[transition-state theory on rev-vdW-DF2//r²SCAN+rVV10] clean TiN(100), bis(ethylcyclopentadienyl)ruthenium adsorbed on a full inhibitor layer of butylsilane (bound by SiH3(nBu) → SiC4H11* + ½ H2; 5.6 per nm²), less one molecule per cell,, 1.78 nm² of surface per supercell (remark: not checked against measurements; with estimated vibrations): lg(k_des/s⁻¹), molecular desorption, T = 150 °C = 12.9
[transition-state theory on ωB97M-V//r²SCAN+rVV10] a-Ta2O5 with an OH site density of 4.7 sites/nm², reaction O-H* + SiMe3(NMe2) → O-SiMe3* + HNMe2 (SiMe3(NMe2) = (dimethylamino)trimethylsilane), surface cell area 1.27 nm², p = 10 Pa (remark: not checked against measurements; one patch of a glass that a learned potential made; the slab has a lower form): Ea for desorption of the gaseous product (Arrhenius, 250 °C) = 0.40 eV
[transition-state theory on rev-vdW-DF2//r²SCAN+rVV10 (no better than guessing on published processes)] bare Ge(100)-p(2x2) slab with buckled dimers compared with an amorphous SiO2 slab terminated by 4.1 OH per nm², initial uptake of (tert-butyl)phosphine with no inhibitor, at 10 Pa precursor (remark: this method missed its lab check on sticking probabilities; first steps on ideal surfaces, not a film's selectivity; one patch of a glass that a learned potential made; the limits are for a further step that takes 1 s or no time; the slab has a lower form; this approach missed its lab check on selectivity; uptake on SiO2 may be too low; uptake on bare Ge may be too low): lower-limit uptake-rate ratio of bare germanium to SiO2 at 400 °C (log10 scale) = 10.3, lower-limit uptake-rate ratio of bare germanium to SiO2 at 500 °C (log10 scale) = 7.4, lower-limit uptake-rate ratio of bare germanium to SiO2 at 600 °C (log10 scale) = 6.0, upper bound on log10 of the ratio of the uptake rate on bare Ge to that on SiO2 at 400 °C = 17.8, upper bound on log10 of the ratio of the uptake rate on bare Ge to that on SiO2 at 500 °C = 15.6, upper bound on log10 of the ratio of the uptake rate on bare Ge to that on SiO2 at 600 °C = 13.9
[transition-state theory on rev-vdW-DF2//r²SCAN+rVV10] clean Cu(111), reaction Ru(EtCp)2 → C14H17Ru* + H* (by C-H scission; Ru(EtCp)2 = bis(ethylcyclopentadienyl)ruthenium) at a full inhibitor layer of butyltrihydroxysilane (bound by Si(nBu)(OH)3 → SiC4H11O3* + ½ H2; 5.4 per nm²), surface cell area 1.48 nm², p = 10 Pa (remark: not checked against measurements; a surface atom is drawn up, over an unknown barrier; from a constrained structure, not a true saddle; the final products' energy is unknown; the reference layer relaxed to a lower form; with estimated vibrations): log10 of the net rate per site in s⁻¹ at 150 °C, ignoring competing reactions = -40.3, log10 of the net rate per site in s⁻¹ at 250 °C, ignoring competing reactions = -32.7, log10 of the net rate per site in s⁻¹ at 350 °C, ignoring competing reactions = -27.5
[transition-state theory on r²SCAN+rVV10] clean Ru(0001), reaction [C4H9S]* + AlEt3 → Et* + [C4H9S]AlEt2 (AlEt3 = triethylaluminium) at a full inhibitor layer of butanethiol (bound by BuSH → C4H9S* + ½ H2; 5.7 per nm²), surface cell area 1.57 nm², p = 10 Pa (remark: not checked against measurements; from a constrained structure, not a true saddle; the final products' energy is unknown; with estimated vibrations): log10 of the net rate per site in s⁻¹ at 150 °C, ignoring competing reactions = -34.7, log10 of the net rate per site in s⁻¹ at 250 °C, ignoring competing reactions = -28.6, log10 of the net rate per site in s⁻¹ at 350 °C, ignoring competing reactions = -24.5
[r²SCAN+rVV10] clean W(110), reaction Hf(NMe2)4 → Hf(NMe2)3* + NMe2* (Hf(NMe2)4 = tetrakis(dimethylamido)hafnium) at a full inhibitor layer of (dimethylamino)dimethyl(3,3,3-trifluoropropyl)silane (bound by SiMe2(C2H4CF3)(NMe2) → SiC6H13NF3* + CH3*; 1.3 per nm²), 1.48 nm² of surface per supercell (remark: an unconfirmed saddle; the inhibitors move aside, over an unknown barrier): reacting Hf···N separation at the transition state = 3.12 angstrom, reacting N···W separation at the transition state = 2.09 angstrom
[transition-state theory on rev-vdW-DF2//r²SCAN+rVV10] hydroxyl-covered (-111) face of monoclinic-phase HfO2 with 2.3 singly coordinated and 2.3 bridging OH species per nm², reaction Hf(NMe2)4 → Hf(NMe2)3* + NMe2* (Hf(NMe2)4 = tetrakis(dimethylamido)hafnium) at a full inhibitor layer of (dimethylamino)trimethylsilane (bound by SiMe3(NMe2) + H* → SiC3H9* + C2H7N; 3.1 per nm²), surface cell area 1.31 nm², p = 10 Pa (remark: not checked against measurements; from a constrained structure, not a true saddle; with estimated vibrations): base-10 logarithm of the unimolecular rate constant from the adsorbed state in s⁻¹ at 250 °C = -40.8
[rev-vdW-DF2//r²SCAN+rVV10] uncovered cubic TaN(100) in a distorted form, inhibitor layer of bis(dimethylamino)dimethylsilane (bound by SiMe2(NMe2)2 → SiC4H12N* + C2H6N*), 1.54 nm² of surface per supercell (remark: r2SCAN+rVV10 missed its lab check on layers' densities and losses; its electronic state is in doubt): saturation coverage θ_sat (filled until no sites remain or further molecules gain over 0.7 eV less than the first) = 1.3 molecules per nm²
[transition-state theory on ωB97M-V//r²SCAN+rVV10] β-Si3N4(0001) with Cl and NH coverages of 6.0 and 6.0 nm⁻², tricarbonyl(trimethylenemethane)ruthenium adsorbed, surface cell area 1.50 nm², p = 10 Pa (remark: not checked against measurements): log10 of the equilibrium fractional coverage by the intact molecule at 250 °C, ignoring reactions = -9.7
[transition-state theory on rev-vdW-DF2//r²SCAN+rVV10 (no better than guessing on published processes)] clean Ru(0001) vs. amorphous SiO2 with 4.1 OH/nm², initial uptake of bis(cyclopentadienyl)nickel with no inhibitor, at 10 Pa precursor (remark: this method missed its lab check on sticking probabilities; first steps on ideal surfaces, not a film's selectivity; one patch of a glass that a learned potential made; the slab has a lower form; this approach missed its lab check on selectivity; uptake on Ru(0001) may be too high): log10(R_Ru(0001)/R_SiO2) for uptake at 150 °C = 7.0, log10(R_Ru(0001)/R_SiO2) for uptake at 250 °C = 6.4, log10(R_Ru(0001)/R_SiO2) for uptake at 350 °C = 6.0
[transition-state theory on optB88-vdW//r²SCAN+rVV10] clean Mo(110), WCl5 adsorbed, 1.12 nm² of surface per supercell (remark: not checked against measurements): Arrhenius activation energy of molecular desorption at 250 °C = 5.46 eV, lg(k_des/s⁻¹), molecular desorption, T = 150 °C = -47.0, lg(k_des/s⁻¹), molecular desorption, T = 250 °C = -34.6, lg(k_des/s⁻¹), molecular desorption, T = 350 °C = -26.2, lg(k_des/s⁻¹), molecular desorption, T = 450 °C = -20.1
[r²SCAN+rVV10] disordered RuO2 adlayer on Ru(0001) with surface OH coverage of 3.8 per nm² (model of native RuOx on Ru), reaction O-H* + Ru(chd)(CO)3 → O-Ru(CO)3(chd·H)* (Ru(chd)(CO)3 = tricarbonyl(1,3-cyclohexadiene)ruthenium), 1.57 nm² of surface per supercell (remark: one patch of a glass that a learned potential made; other bonds change too): interatomic distance across the newly formed H–C bond in the relaxed product = 1.09 angstrom, interatomic distance across the newly formed Ru–O bond in the relaxed product = 2.03 angstrom